Calculated properties

r²SCAN+rVV10 predicts that SrFI on arsenene has a binding energy of 9.59 meV/Å², a spacing of 3.82 Å and an interface dipole of -0.105 eV.